Calculated properties

- Si3Ge (space group P-4m2) in which Te replaces 2.08% of the Si atoms (7.5×10²⁰ cm⁻³), ordered alloy, periodic array of neutral dopants, site beside 2 Si and 2 Ge, at the undoped r2SCAN lattice, site symmetry mm2, no spin-orbit coupling: TASK on r²SCAN geometries (remark: not checked against measurements; another form is close in energy, and other methods may prefer it) εF − εc for rigid undoped-host bands at matched electron concentration 0.611 eV, D(EF) for rigid bands of the pure host at matched electron density 6.1e+21 per eV per cm³
- the reaction SiH3CH2CHCH2* → SiH2CH2CHCH2* + H* on Si-terminated IrSi(011) (axes b < a < c): r²SCAN+rVV10//rev-vdW-DF2 (remark: the same calculation in rev-vdW-DF2 missed its lab check; it probably has a faster way to split) transition-state energy relative to the gas-phase reactant -1.28 eV
- surface reaction CH3NCHC(CH2)OH* → CH3NCHC(CH2)O* + H* on the Ni-terminated δ-Ni2Si(100) surface (axes b < a < c): RPBE//rev-vdW-DF2 (remark: not checked against measurements) reaction energy for separately adsorbed reactants and products 0.04 eV
- gaseous MoCl4I, name: tetrachloroiodomolybdenum: B2GP-PLYP-D3(BJ)//ωB97X-D3(BJ) (remark: not checked against measurements; a ground state's spin is unsure) adiabatic ionization potential 8.53 eV
- polar orthorhombic (Pca21) ZrO2 with Sr on 3.12% of the cation sites and compensating vacancies on 1.56% of the O sites, (111) film biaxially strained by -1%, one Zr31SrO63 SQS, P reversal in 32 f.u., lowest path found, path unconstrained: r²SCAN+rVV10 (remark: not checked against measurements) polarization switching barrier 35.2 meV per formula unit
- β-Si3N4 in P63/m, N on Si's site, net spin 0 μB at charge -1 and 1 μB at charge -2: DD-r²SCAN generalised configuration coordinate offset ΔQ between the -1 and -2 charge states 1.24 amu^½ Å, ΔR_max between charge states -1 and -2 0.24 Å
- CH3CH* dissociation to CH3* + CH* on Si-terminated WSi2(112) (tetragonal phase): optB88-vdW//rev-vdW-DF2 (remark: the same calculation in rev-vdW-DF2 missed its lab check; the surface itself rearranges) activation energy (Ea) relative to the adsorbed reactant state 1.86 eV
- H-terminated Si(111) (one H per surface Si atom), etch step (*Si)SiBr3 + H2O(g) → *SiH + SiBr3(OH)(g) (H2O breaking the last Si-Si back bond), cell area 1.15 nm²: HSE06-D3(BJ)//r²SCAN+rVV10 with a ωB97M-V cluster correction (remark: r2SCAN+rVV10 missed its lab check on barriers) forward barrier from the adsorbed state 1.98 eV, saddle-point energy relative to the separated-reactant asymptote 1.80 eV, transition-state energy relative to the adsorbed products 2.65 eV, overall energy barrier (largest increase from any state to a subsequent one, including desorption) 1.98 eV
- F impurity at the Sigma 11 (113) symmetric tilt boundary about [1-10] in fcc Rh, one impurity atom per 0.84 nm²: DFT-PBEsol (remark: only its sign in r2SCAN was checked against measurements) Rice-Wang ΔW_sep per solute, no solute migration to a better surface site after cleavage (< 0 embrittling) -2.68 eV
- Hacac adsorbed on Al-terminated RuAl(100), Hacac: acetylacetone (enol): optB88-vdW//rev-vdW-DF2 (remark: the same calculation in rev-vdW-DF2 missed its lab check on binding energies; some starts fell apart, so it may be short-lived) harmonic Gibbs free energy of adsorption at 10 Pa and 200 °C -1.26 eV, harmonic Gibbs free energy of adsorption at 10 Pa and 300 °C -0.94 eV, harmonic Gibbs free energy of adsorption at 10 Pa and 400 °C -0.63 eV
- a-InGaZnO4 at a low density of 5.53 g/cm³, O atom (bonded to 1 In and 2 Ga; 3.80 Å from the defect) at an O vacancy holding one H (charge -1; as H on metal; the missing O was bonded to 3 In and 1 Zn; nearest metals In at 1.7 Å, Zn at 2.0 Å, In at 2.5 Å, In at 2.7 Å and In at 2.8 Å): DFT (r2SCAN) (remark: not checked against measurements; a learned potential made the glass; it may ionize in a larger cell; metals trap two of the electrons, and in HSE06 such forms are almost never as stable as charge +1; without the cell's charged background, about 0.2 eV higher per unit of positive charge; with the core hole its sign may differ) initial-state oxygen 1s core-electron binding energy minus its mean value in the film without defects 0.69 eV, initial-state oxygen 1s core-electron binding energy minus that of the same atom without the defect -0.06 eV
- AlN(10-10), with one NH2 on each top Al and one H on each top N, band of the wag of NH2 bonded to Al (one mode per cell) at the reacting site after the step N-H* + Hf(NMe2)4 → N-Hf(NMe2)3* + HNMe2, 0.9 nm² cell: r²SCAN+rVV10 (remark: noisy force constants; the product may have lower forms; less sure, as it couples to atoms that were held) relative contribution of the named vibration to the band 72 %